r²SCAN+rVV10 gives a Nb(110) [Im-3m]/Si<sub>2</sub>N<sub>2</sub>O(110) [Cmc2<sub>1</sub>] junction, coincidence cell 2 a minimum atom–atom distance between film and substrate of 2.09 angstrom and a potential step due to the interface dipole of 0.0699 eV.
r²SCAN+rVV10 with HSE06 band edges gives a film of SrZrO<sub>3</sub>(100) [Pm-3m] on TiS<sub>2</sub>(0001) [P-3m1] a valence band lineup (SrZrO<sub>3</sub> measured from TiS<sub>2</sub>) of -0.473 eV and a conduction band lineup (SrZrO<sub>3</sub> measured from TiS<sub>2</sub>) of 3.76 eV.
r²SCAN+rVV10 predicts that a Pt<sub>2</sub>Ge<sub>3</sub>(100) [Pnma]/TaN(100) [Fm-3m] junction has an interface separation energy of 2.09 J/m^2, a minimum atom–atom distance between film and substrate of 2.06 angstrom and a work function of Pt<sub>2</sub>Ge<sub>3</sub> minus that of TaN of 1.59 eV.
HSE06 with spin–orbit coupling predicts that the interface of GaAs<sub>0.375</sub>P<sub>0.625</sub> with In<sub>0.1875</sub>Ga<sub>0.8125</sub>As grown on GaAs(001) has a conduction band lineup (In<sub>0.1875</sub>Ga<sub>0.8125</sub>As measured from GaAs<sub>0.375</sub>P<sub>0.625</sub>) of -0.407 eV, a valence band lineup (GaAs<sub>0.375</sub>P<sub>0.625</sub> measured from In<sub>0.1875</sub>Ga<sub>0.8125</sub>As) of -0.240 eV, a calculated band gap of GaAs<sub>0.375</sub>P<sub>0.625</sub> of 1.68 eV and a calculated band gap of In<sub>0.1875</sub>Ga<sub>0.8125</sub>As of 1.03 eV.
HSE06 with spin–orbit coupling gives the interface of AlSb with Al<sub>0.1875</sub>Ga<sub>0.8125</sub>Sb grown on AlSb(001) a conduction band lineup (Al<sub>0.1875</sub>Ga<sub>0.8125</sub>Sb measured from AlSb) of -0.436 eV, a valence band lineup (AlSb measured from Al<sub>0.1875</sub>Ga<sub>0.8125</sub>Sb) of -0.415 eV, a calculated band gap of AlSb of 1.54 eV and a calculated band gap of Al<sub>0.1875</sub>Ga<sub>0.8125</sub>Sb of 0.691 eV.
r²SCAN+rVV10 gives a PtO<sub>2</sub>(110) [Pnnm]/Cu<sub>2</sub>CdSnTe<sub>4</sub>(001) [I-42m] junction an interface separation energy of 1.51 J/m^2, a minimum atom–atom distance between film and substrate of 1.94 angstrom and a potential step due to the interface dipole of 2.45 eV.
r²SCAN+rVV10 predicts that a RbTbSe<sub>2</sub>(0001) [R-3m]/WSe<sub>2</sub>(0001) [P6<sub>3</sub>/mmc] junction has an interface separation energy of 0.211 J/m^2, a minimum atom–atom distance between film and substrate of 3.46 angstrom and a potential step due to the interface dipole of -1.79 eV.
r²SCAN+rVV10 gives R-3m BaSiF6(11-20) on P41212 TeO2(101) an interface separation energy of 0.281 J/m^2, a minimum atom–atom distance between film and substrate of 2.59 angstrom and a potential step due to the interface dipole of 0.166 eV.
r²SCAN+rVV10 gives a TaMoN(001) [P4/nmm]/CdS(11-20) [P6<sub>3</sub>mc] junction (remark: this method failed a lab check: work of separation) an interface separation energy of 0.890 J/m^2.
r²SCAN+rVV10 gives F-43m ZnSe(110) on F-43m BP(110) an interface separation energy of 0.936 J/m^2, a minimum atom–atom distance between film and substrate of 2.08 angstrom and a potential step due to the interface dipole of -0.922 eV.
r²SCAN+rVV10 with HSE06 band edges predicts that Cu3Au(111) on K-ended KMgF3(001) (cubic perovskite structure) has a Schottky barrier to the conduction band of 5.43 eV.
r²SCAN+rVV10 predicts that an YF<sub>3</sub>(111) [Pnma]/KO(110) [Cmce] junction has an interface separation energy of 1.26 J/m^2, a minimum atom–atom distance between film and substrate of 2.08 angstrom and a potential step due to the interface dipole of 1.20 eV.